| compound | symmetry | theory | average volume per atom [Å³/atom] |
|---|---|---|---|
| Co6IrGe4 | P3m1 | SevenNet-0 (machine-learned potential) | 13.2 |